Computed values

a-Al2O3 (7.2 OH/nm²), MoO2Cl2 adsorbed on a full inhibitor layer of (diethylamino)trimethylsilane (bound by SiMe3(NEt2) + H* → SiC3H9* + C4H11N; 2.7 per nm²), less one molecule per cell,, 1.11 nm² cell
functional: r2SCAN+rVV10
remark: one patch of a glass that a learned potential made; the slab has a lower form
shortest distance from the molecule's Mo to the surface's O: 2.24 Å
shortest distance from the molecule's O to the surface's Al: 2.00 Å
Mo height of the precursor above the pristine layer's top heavy atom: -1.5 Å
net Bader charge on the adsorbed molecule: -0.22 e

Si(100)-(2×1), with one OH and one H on each dimer, and every OH on the same side of the row, MoO2Cl2 adsorbed on a full inhibitor layer of (dimethylamino)trimethylsilane (bound by SiMe3(NMe2) + H* → SiC3H9* + C2H7N; 3.4 per nm²), less one molecule per cell,, 1.18 nm² cell
functional: r2SCAN+rVV10
shortest distance from the molecule's Mo to the surface's O: 2.31 Å
Mo height of the precursor above the pristine layer's top heavy atom: -1.1 Å

amorphous MoO3 with 4.1 OH per nm² (a model of molybdenum's native oxide), MoO2Cl2 adsorbed on a full inhibitor layer of aniline (bound by aniline + OH* → C6H6N* + H2O; 2.7 per nm²), 1.46 nm² cell
functional: r2SCAN+rVV10
remark: one patch of a glass that a learned potential made
shortest distance from the molecule's Mo to the surface's O: 2.25 Å
Mo height of the precursor above the pristine layer's top heavy atom: -3.3 Å
net Bader charge on the adsorbed molecule: -0.08 e

a-SiO2 (4.1 OH/nm²), MoO2Cl2 adsorbed on a full inhibitor layer of ethanol (bound by EtOH + OH* → C2H5O* + H2O; 3.4 per nm²), less one molecule per cell,, 1.45 nm² cell
functional: r2SCAN+rVV10
remark: one patch of a glass that a learned potential made; the slab has a lower form
shortest distance from the molecule's Mo to the surface's O: 2.35 Å
Mo height of the precursor above the pristine layer's top heavy atom: 0.7 Å
net Bader charge on the adsorbed molecule: -0.08 e

amorphous WO3 with 4.1 OH per nm² (a model of tungsten's native oxide), MoO2Cl2 adsorbed on a full inhibitor layer of ethanol (bound by EtOH + OH* → C2H5O* + H2O; 3.4 per nm²), less one molecule per cell,, 1.46 nm² cell
functional: r2SCAN+rVV10
remark: one patch of a glass that a learned potential made
shortest distance from the molecule's Mo to the surface's O: 2.34 Å
Mo height of the precursor above the pristine layer's top heavy atom: -0.3 Å
net Bader charge on the adsorbed molecule: -0.04 e

model native oxide of Cu: Cu2O(100), bridging OH coverage 5.6 per nm², MoO2Br2 adsorbed, 1.43 nm² cell
functional: r2SCAN+rVV10
remark: an electron probably moves on adsorption
shortest distance from the molecule's Mo to the surface's O: 2.20 Å
shortest distance from the molecule's O to the surface's Cu: 2.03 Å
max. Δd/d0 of the molecule's Mo-O bonds on adsorption: 8 %
net Bader charge on the adsorbed molecule: -0.64 e